DFT results

| compound | space group | system | theory | remark | result |
|---|---|---|---|---|---|
| SiH3 on N(CH3)2-covered, Si-terminated TaSi2(10-12) (N(CH3)2 coverage 3.9 nm⁻²) | - | slab cell with a surface area of 1.53 nm² | rev-vdW-DF2 | the surface itself rearranges; the layer rearranges into a higher form than its reference, and a lower one may exist | shortest bond from adsorbate Si to surface Si 2.54 Å; shortest Si–Ta bond length between adsorbate and surface 2.59 Å; shortest H–Ta bond length between adsorbate and surface 1.86 Å; longest Si-H bond length in the adsorbate 1.85 Å |
| Ga-Zn-O in the amorphous phase (Ga:Zn at. ratio 1:1) | - | Zn atom (bonded to 4 O at 1.94 to 2.02 Å), pristine, quenched model 8 | r2SCAN with semicore states | such values missed their lab check; a learned potential made the glass | ⁶⁷Zn quadrupolar coupling constant C_Q -13.8 MHz |
| bare Mo(110) | - | band of the in-plane vibration of H bonded to three Mo (the lower in wavenumber of 2 such; one mode per cell) at the reacting site after the step NMe2* → MeN=CH2* + H* (earlier: NMe2 is adsorbed alone), 1.1 nm² cell | rev-vdW-DF2 | such values missed their lab check in r2SCAN+rVV10; the product may have lower forms | harmonic normal-mode frequency 714 cm^-1 |
| In-Ga-O in the amorphous phase (In:Ga at. ratio 1:5) | - | O atom (bonded to 3 Ga; 3.68 Å from the defect) at interstitial H (charge +1; as a hydroxyl; nearest metals Ga at 2.4 Å, Ga at 2.5 Å, In at 2.5 Å, Ga at 2.7 Å and Ga at 3.3 Å) | r2SCAN | not checked against measurements; a learned potential made the glass; without the cell's charged background, about 0.2 eV higher per unit of positive charge; with the core hole its sign may differ | ΔEB(O 1s, initial state) with respect to the pristine-film O average 0.50 eV; change in the atom's initial-state O 1s binding energy on introducing the defect 0.15 eV |
| the gas-phase ligand exchange NbI5 + BCl3 → NbClI4 + BCl2I | - | - | PW6B95-D3(BJ)//ωB97X-D3(BJ) | not checked against measurements | TS enthalpy at 298 K relative to separated reactants (singlet pathway, step 1 of 2) -1.6 kJ/mol |
| W2N | I41/amd | unsupported Ø 0.55 nm nanowire with [110] axial orientation, made, W8N4 per period, 12 atoms in total | r2SCAN | partly reconstructed from the ideal cut; magnetic here, unlike the bulk, perhaps spuriously; functionals differ widely on its moments; its moments gain little, and may vanish with more k-points | smeared DOS at EF (Fermi level inside the gap) 0.0971 states/(eV atom) |
| bare (0001)-oriented slab of hexagonal La2O3 | - | C atom (bonded to 3 H and Si; one of 2 alike) of intact adsorbed SiMe2(NMe2)2, adsorbed at a surface density of 0.83 × 10¹⁴ per cm² | HSE06 ΔSCF on r2SCAN+rVV10 geometries | not checked against measurements; a little less sure, as it converged slowly | C 1s photoemission peak shift on the binding-energy scale, taking C coordinated to 3 H and one Si in vapor-phase SiMe2(NMe2)2 as zero -1.40 eV |
| Hf | P63/mmc | carbon interstitial (C_{i}), C at its preferred site, with 6 Hf in its coordination shell | r2SCAN | - | minimum C-Hf distance 2.24 Å; separation of the carbon atom from the closest ideal C-neighboring hafnium lattice site 2.23 Å |
| β-Si3N4(0001) with 6.0 NH2 and 6.0 NH per nm² | - | band of the antisymmetric N-H stretch of weakly hydrogen-bonded NH2 bonded to Hf and Si (one mode per cell) at the reacting site after the step N-Hf(NH2)(NEtMe)2* + NH3 → N-Hf(NH2)2(NEtMe)* + HNEtMe (earlier: Hf(NEtMe)4 binds at N-H and loses NEtMe as HNEtMe, then NH3 replaces the grafted group's NEtMe with NH2, releasing HNEtMe), 1.5 nm² cell | PBEsol | not checked against measurements; the product may have lower forms | integrated IR absorption intensity per cell, polarised along the surface normal 0.2 km/mol |
| O at an interstitial site in amorphous In-Ga-Zn oxide (In:Ga:Zn = 1:1:2 at. ratio) | - | at a site where it rests at charge 0 as a peroxide ion, with O bonded to Zn at 1.97 Å, In at 2.17 Å, and O bonded to Zn at 2.06 Å, Zn at 2.06 Å, Zn at 2.41 Å, Fermi level at the conduction band minimum, against ½O2 | HISS | a learned potential made the glass; not checked against measurements, and a related check on crystals missed; one site in one model | defect formation energy, q = 0 0.84 eV; defect formation energy, q = -2 -1.67 eV |
| outward diffusion of H at the Si-terminated C49-TiSi2(021) surface | - | axes a < c < b, the most weakly bound atom of an adsorbed layer of 9.8 H atoms/nm² (8 per cell), with the others left on the surface, from its most stable site up to 2.37 Å deep to that on the surface | RPBE on rescaled rev-vdW-DF2 geometries | not checked against measurements; the real surface would probably be partly covered by its own adatoms; metastable, as a structure with another adatom moved lies lower; not the effective barrier, as the route passes a lower minimum that would trap the atom | transition-state energy relative to the initial state, excluding zero-point energy 0.05 eV |
| AlRu | Pm-3m | antimony substituting for aluminum (Sb_{Al}) | PBEsol on r2SCAN geometries | not checked against measurements | solution energy of Sb relative to bulk Sb and bulk Al 0.84 eV |